With r2SCAN meta-GGA, we obtain for Cd4CuPd5 (P4/mmm) (+1.5% uniaxial strain parallel to [110]) a cell length a of 3.076 Å, a cell length c of 17.29 Å, a crystallographic density Dx of 10.61 g cm⁻³, a mean nearest-neighbour (NN) spacing of 2.748 Å, a minimum first-shell coordination distance d_min of Pd of 2.598 Å and a distance from Pd to its farthest first-shell neighbor of 3.076 Å.

Calculations on Cu4LiAl (C2/m) with HSE06 hybrid DFT yield a calculated VBM–CBM gap of 0.00 eV.

With MACE-MPA-0 (machine-learned potential), we obtain for NiRhMo2 (P4/mmm) (remark: without LO-TO splitting) a highest optical phonon frequency at Γ of 193 cm⁻¹.

Calculations on SnPbS2 (Amm2) ((001) biaxial strain, ε = -1%) with r2SCAN+rVV10 yield a mean atomic volume of 24.4 Å^3/atom.